Simulation summary

wurtzite gallium mononitride, manganese–lithium complex (Mn_Ga–Li_i), charge +1, spin 2, about C1 symmetry, nucleus: Ga with 4 N at 1.93 to 1.99 Å, 3.06 Å from the atom with the most spin; r2SCAN on HSE06 geometries; ⁶⁹Ga quadrupolar coupling constant CQ: 13.3 MHz; Voronoi atomic spin population ρ: 0.008 electrons
beta-gallium sesquioxide, indium–magnesium complex (In_Ga–Mg_Ga), charge 0, spin 1/2, on the Ga site with 6 O at a mean 2.00 Å and the Ga site with 6 O at a mean 2.00 Å, about C1 symmetry, nucleus: Ga with 4 O at 1.81 to 1.91 Å, 1.91 Å from the atom with the most spin; PBEsol on HSE06 geometries; ⁶⁹Ga quadrupolar coupling constant CQ: 24.8 MHz; Voronoi atomic spin population ρ: -0.003 electrons